{"formula": "FeI4", "sg": "I-42m", "xc": "HSE06+D3(BJ)", "remark": "doubtful: it relaxed to a cell whose proportions differ from the given one's by over 8%", "mean atomic volume [Å³ per atom]": 35.9}
{"formula": "FrRb2SbTe4", "sg": "I-42m", "xc": "PET-MAD-S 1.6 (machine-learned potential)", "mean atomic volume [Å³ per atom]": 45.8}